1. amorphous In-Ga-Zn-O (In:Ga:Zn = 1:3:2), Ga atom (bonded to 4 O; 3.78 Å from the defect) at interstitial H (charge -1; as H on metal; nearest metals Zn at 1.6 Å, Ga at 1.9 Å, Ga at 2.7 Å, Zn at 2.7 Å and Zn at 3.6 Å): LAK on r²SCAN geometries (remark: such values missed their lab check; a learned potential made the glass; usually not the lowest form at this charge) nuclear quadrupole coupling constant C_Q of ⁷¹Ga 6.6 MHz
2. clean AlN(101̄0), band of the symmetric Si-C stretch of CH3 bonded to Si (mixed with the Al-N stretch of N bonded to three Al and Si; skeletal bend at Al bonded to four N; the higher in wavenumber of 2 such; one mode per cell) at the reacting site after the step SiMe3(NMe2) → SiMe3* + NMe2*, cell covering 0.9 square nanometres: PBEsol (remark: not checked against measurements; the product may have lower forms; less sure, as it couples to atoms that were held; rough, from few k-points) infrared intensity per cell, sum of the two in-plane polarizations 260 km/mol
3. amorphous In-Ga-Zn-O (In:Ga:Zn = 10:1:1), In atom (bonded to 6 O at 2.06 to 2.49 Å), quenched, defect-free, sample ID 7: r²SCAN with semicore states (remark: such values missed their lab check, which had only other elements; a learned potential made the glass) ¹¹⁵In quadrupolar coupling constant C_Q -188 MHz
4. adsorbate-free α-Al₂O₃(11̄02), ordered monolayer of the amine C10H6F17N (R-NH2 → RNH2*, R = 1H,1H,2H,2H-perfluorodecyl), packing density 3.08 molecules/nm², 3 per supercell: r²SCAN+rVV10 on rev-vdW-DF2 geometries (remark: this kind of calculation missed its lab check; such changes were mostly too negative) work function change upon coating (vacuum level shift, no band bending) -1.04 eV
5. 4H-carborundum, Al incorporated on the C sublattice, 4H polytype, charge -1, on the C site with 4 Si at 1.89 Å, atom: C with 4 Si at 1.84 to 1.89 Å, 3.2 Å from the defect: PBEsol ΔSCF on r²SCAN geometries (remark: such values missed their lab check; metastable, as the same atoms form a lower defect) C 1s BE shift referenced to the same crystallographic site in the pristine host -0.47 eV, ΔEB(C 1s) relative to the perfect-crystal C site average -0.45 eV
6. reaction Ti(CH3CH(CH3)O)4* → Ti(CH3CH(CH3)O)3* + CH3CH(CH3)O* on Si-terminated C54-TiSi2(111): harmonic transition-state theory on rev-vdW-DF2 (remark: this method missed its lab check on barriers) log₁₀ of the forward rate constant kf (s⁻¹) at 200 °C -2.2, log₁₀ of the forward rate constant kf (s⁻¹) at 300 °C 0.3, log₁₀ of the forward rate constant kf (s⁻¹) at 400 °C 2.2
7. homogeneous gas-phase ligand metathesis Nb(CH₃)₃Cl₂ + SiH₃N(CH₃)₂ → Nb(N(CH₃)₂)(CH₃)₃Cl + SiH₃Cl: ωB97X-D3(BJ) Nb–Cl bond distance (reacting bond, first reactant) 2.32 Å, MBO(Nb–Cl) for the reacting bond in the first reactant 1.15, q_Hirshfeld(Nb) in the first reactant 0.79 e, Si–N bond length (reacting bond, second reactant) 1.72 Å, Si–N Mayer bond order in the second reactant (reacting bond) 1.11, q(Si) (Hirshfeld, second reactant) 0.34 e
8. tetragonal tin(IV) oxide (SnO₂) [P4₂/mnm], (101) slab, rutile phase, relaxed 1×1 slab, thickness 15.9 Å, interlayer spacing at the cut 1.03 Å, O termination on both faces, Sn at a depth of 0.87 Å from the outermost atom: r²SCAN outward relaxation relative to the bulk-terminated position -0.04 Å, in-plane shift Δr∥ from the bulk lattice site 0.19 Å, Bader charge 2.47 e, shortest tin-oxygen distance 1.973 Å